Simulation summary

Ni3AuIn8 [Pm-3m] by PET-OMAD-S (machine-learned potential) => bulk modulus 87 GPa
hexagonal BaMg3S4 [P63/mmc] by PBEsol => bulk modulus 66 GPa
orthorhombic Nb6VAl [Cmmm] by PET-MAD-S 1.6 (machine-learned potential) => bulk modulus 137 GPa
cubic Ba2SnNbO6 [Fm-3m] by PBEsol => bulk modulus 138 GPa
tetragonal LaYCu2O2Te2 [P4mm] by MACE-MPA-0 (machine-learned potential) => bulk modulus 73 GPa
W2Nb2CN [P3m1] by HSE06 => bulk modulus 293 GPa
Sc2NbZn [P4/mmm] by PBEsol => bulk modulus 92 GPa
cubic MgTiPtCu [F-43m] by PBEsol => bulk modulus 144 GPa